Formula; Symmetry; Theory; Result
Eu2GdUO6; Fm-3m; r2SCAN+U; "m*_DOS (electrons) 0.27 mₑ; effective density of states in the conduction band at room temperature 3.5e+18 cm^-3; CB1–CB2 separation within the CBM spin channel 0.53 eV; spin splitting between the conduction band edges 0.67 eV; energy offset ΔE to the next same-spin valence band 0.00 eV; energy distance to the opposite-spin VBM 2.47 eV"
ThOI; R-3m; r2SCAN+rVV10; "m*_DOS (electrons) 1.0 mₑ; effective density of states in the conduction band at room temperature 2.6e+19 cm^-3; E_CB2 − E_CB1 0.66 eV; effective mass of holes 2.1 mₑ; valence band DOS mass 10 mₑ; Nv at room temperature 7.9e+20 cm^-3"